Within transition-state theory on optB88-vdW//r2SCAN+rVV10, the reaction OH* + aniline → NHPh* + H2O on a-HfO2 slab with 6.7 surface OH per nm² (supercell area 1.19 nm², p_gas = 10 Pa) (remark: r2SCAN+rVV10 missed its lab check on sticking probabilities; one patch of a glass that a learned potential made) is found to have an Arrhenius activation energy for reaction from the adsorbed state (250 °C) of 0.96 eV, a log10 of the surface reaction rate constant relative to the adsorbed state, k in s⁻¹, T = 250 °C of 4.0, a log10 of the backward rate constant (s⁻¹) at 250 °C of 12.9 and a log10 of the probability of reaction per gas-surface collision at 250 °C of -4.1.

The reaction Si2Cl6 → Si2Cl5* + Cl* at a full inhibitor layer of butanethiol (bound by BuSH → C4H9* + S* + ½ H2; 2.7 per nm²) on bare W(110) (1.48 nm² cell, gas at 10 Pa) was studied in transition-state theory on r2SCAN+rVV10 (remark: not checked against measurements; an unconfirmed saddle; with estimated vibrations), where its Arrhenius activation energy for reaction from the adsorbed state (400 °C) equals 1.07 eV, its log10 of the forward prefactor in s⁻¹ at 400 °C, with the adsorbed state as the initial state equals 12.4, its log10 of the surface reaction rate constant relative to the adsorbed state, k in s⁻¹, T = 400 °C equals 4.4, its log10 of the backward rate constant (s⁻¹) at 400 °C equals 7.9 and its log10 of the forward rate per site in s⁻¹ at 400 °C, ignoring the reverse reaction equals -4.5.

Within transition-state theory on optB88-vdW//r2SCAN+rVV10, the reaction N-H* + MoO2Br2 → N-MoO2Br* + HBr at a full inhibitor layer of acetic acid (bound by AcOH + NH2* → C2H3O2* + NH3; 4.3 per nm²) on NH2/NH-terminated amorphous Si3N4 (4.3 NH2/nm², 4.3 NH/nm²) (supercell area 1.16 nm², p_gas = 10 Pa) (remark: not checked against measurements; its edge-sharing tetrahedra may be unusually reactive; one patch of a glass that a learned potential made; the slab has a lower form; with estimated vibrations) is found to have an Arrhenius activation energy for reaction from the adsorbed state (400 °C) of 1.50 eV, a log10 of the surface reaction rate constant relative to the adsorbed state, k in s⁻¹, T = 400 °C of 2.0, a log10 of the backward rate constant (s⁻¹) at 400 °C of 9.7 and a log10 of the probability of reaction per gas-surface collision at 400 °C of -8.2.

The reaction O-H* + HfCl4 → O-HfCl3* + HCl at a full inhibitor layer of trimethoxy(propyl)silane (bound by Si(nPr)(OMe)3 + H* → SiC5H13O2* + CH4O; 1.6 per nm²), less one molecule per cell, on a-Ta2O5 slab with 4.7 surface OH per nm² (supercell area 1.27 nm², p_gas = 10 Pa) was studied in transition-state theory on ωB97M-V//r2SCAN+rVV10 (remark: not checked against measurements; one patch of a glass that a learned potential made; the slab has a lower form; with estimated vibrations), where its Arrhenius activation energy for reaction from the adsorbed state (250 °C) equals 0.62 eV, its log10 of the surface reaction rate constant relative to the adsorbed state, k in s⁻¹, T = 250 °C equals 7.1 and its log10 of the probability of reaction per gas-surface collision at 250 °C equals 0.0.

Within transition-state theory on optB88-vdW//r2SCAN+rVV10, the reaction O-H* + MoCl5 → O-MoCl4* + HCl at a full inhibitor layer of butylsilane (bound by SiH3(nBu) + H* → SiC4H11* + H2; 2.7 per nm²), less one molecule per cell, on amorphous Al2O3 with 7.2 OH per nm² (1.11 nm² cell, gas at 10 Pa) (remark: not checked against measurements; one patch of a glass that a learned potential made; the slab has a lower form; with estimated vibrations) is found to have an Arrhenius activation energy for reaction from the adsorbed state (400 °C) of 0.98 eV, a log10 of the surface reaction rate constant relative to the adsorbed state, k in s⁻¹, T = 400 °C of 5.8, a log10 of the backward rate constant (s⁻¹) at 400 °C of 11.4 and a log10 of the probability of reaction per gas-surface collision at 400 °C of -2.7.

Within transition-state theory on ωB97M-V//r2SCAN+rVV10, the reaction O-H* + Ru(EtCp)2 → O-Ru(EtCp)* + EtCpH (Ru(EtCp)2 = bis(ethylcyclopentadienyl)ruthenium) at a full inhibitor layer of tris(dimethylamino)(methyl)silane (bound by SiMe(NMe2)3 + H* → SiC5H15N2* + C2H7N; 1.4 per nm²), less one molecule per cell, on a-SiO2 slab with 4.1 surface OH per nm² (supercell area 1.45 nm², p_gas = 10 Pa) (remark: not checked against measurements; one patch of a glass that a learned potential made; the slab has a lower form; with estimated vibrations) is found to have an Arrhenius activation energy for reaction from the adsorbed state (250 °C) of 2.21 eV, a log10 of the surface reaction rate constant relative to the adsorbed state, k in s⁻¹, T = 250 °C of -8.6, a log10 of the backward rate constant (s⁻¹) at 250 °C of 1.1, an activation energy from the local Arrhenius slope for gaseous product desorption at 250 °C of 1.78 eV, a log10(k_des/s⁻¹) of the gaseous product at 250 °C of -1.1 and a log10 of the forward rate per site in s⁻¹ at 250 °C, ignoring the reverse reaction of -11.8.

Within transition-state theory on optB88-vdW//r2SCAN+rVV10, the reaction [C4H9S]* + Mo(NMe2)4 → NMe2* + [C4H9S]Mo(NMe2)3 (Mo(NMe2)4 = tetrakis(dimethylamido)molybdenum) at a full inhibitor layer of butanethiol (bound by BuSH → C4H9S* + ½ H2; 5.6 per nm²), less one molecule per cell, on pristine (100) surface of TiN (supercell area 1.78 nm², p_gas = 10 Pa) (remark: not checked against measurements; from a constrained structure, not a true saddle; its electronic state is in doubt; the reference layer relaxed to a lower form; with estimated vibrations) is found to have an Arrhenius activation energy for reaction from the adsorbed state (250 °C) of 3.96 eV, a log10 of the surface reaction rate constant relative to the adsorbed state, k in s⁻¹, T = 250 °C of -30.2 and a log10 of the probability of reaction per gas-surface collision at 250 °C of -40.7.

The reaction HfCl4 → HfCl3* + Cl* at a full inhibitor layer of pyridine (bound by pyridine → C5H4N* + ½ H2; 4.6 per nm²) on bare Mo(110) (1.54 nm² cell, gas at 10 Pa) was studied in transition-state theory on r2SCAN+rVV10 (remark: not checked against measurements; with estimated vibrations), where its Arrhenius activation energy for reaction from the adsorbed state (250 °C) equals 1.18 eV, its log10 of the forward prefactor in s⁻¹ at 250 °C, with the adsorbed state as the initial state equals 13.1, its log10 of the surface reaction rate constant relative to the adsorbed state, k in s⁻¹, T = 250 °C equals 1.8 and its log10 of the forward rate per site in s⁻¹ at 250 °C, ignoring the reverse reaction equals -7.6.

Within transition-state theory on r2SCAN+rVV10, the reaction Ru(EtCp)2 → C14H17Ru* + H* (by C-H scission; Ru(EtCp)2 = bis(ethylcyclopentadienyl)ruthenium) at a full inhibitor layer of benzaldehyde (bound by benzaldehyde → C7H5O* + ½ H2; 2.5 per nm²), less one molecule per cell, on bare Ru(0001) surface (supercell area 1.57 nm², p_gas = 10 Pa) (remark: not checked against measurements; with estimated vibrations) is found to have an Arrhenius activation energy for reaction from the adsorbed state (250 °C) of 0.28 eV, a log10 of the forward prefactor in s⁻¹ at 250 °C, with the adsorbed state as the initial state of 12.8, a log10 of the surface reaction rate constant relative to the adsorbed state, k in s⁻¹, T = 250 °C of 10.2, a log10 of the backward rate constant (s⁻¹) at 250 °C of 8.3 and a log10 of the probability of reaction per gas-surface collision at 250 °C of 0.0.

The reaction HfCl4 → HfCl3* + Cl* at a full inhibitor layer of 3-hexyne (bound by hexyne → C6H9* + ½ H2; 3.0 per nm²), less one molecule per cell, on bare Pt(111) (1.67 nm² cell, gas at 10 Pa) was studied in transition-state theory on optB88-vdW//r2SCAN+rVV10 (remark: not checked against measurements; with estimated vibrations), where its Arrhenius activation energy for reaction from the adsorbed state (250 °C) equals 0.46 eV, its log10 of the surface reaction rate constant relative to the adsorbed state, k in s⁻¹, T = 250 °C equals 8.7, its log10 of the backward rate constant (s⁻¹) at 250 °C equals 11.7 and its log10 of the forward rate per site in s⁻¹ at 250 °C, ignoring the reverse reaction equals 4.1.

Within transition-state theory on rev-vdW-DF2//r2SCAN+rVV10, the reaction Hf(NMe2)4 → C8H23HfN4* + H* (by C-H scission; Hf(NMe2)4 = tetrakis(dimethylamido)hafnium) at a full inhibitor layer of CF3COOH (bound by CF3COOH → C2O2F3* + ½ H2; 6.1 per nm²), less one molecule per cell, on bare Cu(111) surface (supercell area 1.48 nm², p_gas = 10 Pa) (remark: not checked against measurements; with estimated vibrations) is found to have an Arrhenius activation energy for reaction from the adsorbed state (250 °C) of 0.52 eV, a log10 of the surface reaction rate constant relative to the adsorbed state, k in s⁻¹, T = 250 °C of 8.1, a log10 of the backward rate constant (s⁻¹) at 250 °C of 3.2 and a log10 of the probability of reaction per gas-surface collision at 250 °C of -7.6.

The reaction SiMe3(NMe2) → C5H14NSi* + H* (by C-H scission; SiMe3(NMe2) = (dimethylamino)trimethylsilane) on bare CoSi2(111), ending in a Si-Co-Si trilayer (1.10 nm² cell, gas at 10 Pa) was studied in transition-state theory on optB88-vdW//r2SCAN+rVV10 (remark: r2SCAN+rVV10 missed its lab check on sticking probabilities), where its Arrhenius activation energy for reaction from the adsorbed state (250 °C) equals 0.53 eV, its log10 of the surface reaction rate constant relative to the adsorbed state, k in s⁻¹, T = 250 °C equals 9.7, its log10 of the backward rate constant (s⁻¹) at 250 °C equals 8.6 and its log10 of the probability of reaction per gas-surface collision at 250 °C equals -1.2.